Calculated properties

PtGe in F-43m, on the lattice of SnGe by GGA-PBEsol -> bulk modulus 12 GPa
dhcp Ag by GGA-PBEsol -> bulk modulus 118 GPa; vs measured: Ag (fcc, Fm-3m): bulk modulus 100.7 GPa